subsurface boron occupying an interstitial position in Al-terminated Al$_{3}$Ti(110), 1.4 B atoms/nm², most stable site up to 2.15 Å deep by rev-vdW-DF2 => max. host atom displacement 0.36 Å, lattice distortion energy of the host 0.43 eV